First-principles data

In2H2FBr3 (No. 156) | PET-MAD-S 1.6+D3(BJ) (machine-learned potential) | elastic constant C11 52.62 GPa | elastic constant C12 101.4 GPa | elastic constant C13 10.78 GPa | elastic constant C33 33.86 GPa | elastic constant C44 5.15 GPa
CuAgCo2 (No. 8) | HSE (remark: doubtful: the cells may be in different spin or electronic states, so their differences needn't come from the stated change) | density of states within about 0.4 eV of the Fermi energy 0.238 states/eV per atom | near-EF spin polarization -4.66 % | maximum local spin moment 2.221 Bohr magnetons
Mg2OS (No. 122) | r²SCAN | heat of formation -2.2 eV/atom
Co2Pt (Cmcm), spins up-down-up-down | LDA | maximum local spin moment 0.803 Bohr magnetons | E − E(parallel-spin start) 230.6 meV per Co atom
SnZr2Se6 (No. 162) | optB88-vdW (remark: without LO-TO splitting) | maximum zone-center phonon frequency (no LO-TO splitting) 233 cm-1
Sc6C2N (No. 12) | vdW-DF3-opt2 (remark: doubtful: it includes the strain energy of another functional's geometry) | heat of formation -0.9 eV/atom
NiRu3Co2 (Amm2), +1.5% biaxial strain in the (100) plane | PET-OMat-S (machine-learned potential) | E_strained − E_unstrained 7.341 meV per atom | average in-plane stress (tensile positive) 6.176 GPa
SnHgCu2Te4 (No. 42) | HSE | calculated band-gap energy 0.5 eV